| crystal | symmetry | system | method | result | experimental value |
|---|---|---|---|---|---|
| CoAu2CuIn | P3m1 | - | DFT (PBEsol) | D_calc 12.33 g/cm^3; average nearest-neighbor distance 2.579 Å; a 4.260 Å; lattice parameter c 5.412 Å; average Cu-site bond length (8 nearest neighbors) 2.769 Å | - |
| AsS | P6₃/mmc, No. 194 | - | r²SCAN+D3(BJ) | D_calc 4.844 g/cm^3; average nearest-neighbor distance 2.670 Å; a 3.454 Å; lattice parameter c 7.101 Å; closest interatomic contact involving arsenic 2.670 Å | AsS (monoclinic): density = 3.5 g/cm³ (298 K) |
| Sr₃WS₆ | C2/m, No. 12 | - | r2SCAN meta-GGA | D_calc 4.126 g/cm^3; average nearest-neighbor distance 2.557 Å; a 11.93 Å; b lattice parameter 7.062 Å; lattice parameter c 7.231 Å; conventional unit cell angle β 122.4 deg | - |
| EuHg | Pm3̄m, No. 221 | started as Pnma | DFT (PBEsol) | D_calc 10.70 g/cm^3; average nearest-neighbor distance 3.288 Å; a 3.796 Å; closest interatomic contact involving mercury 3.288 Å | a = 3.88 Å (CsCl type, 298 K) |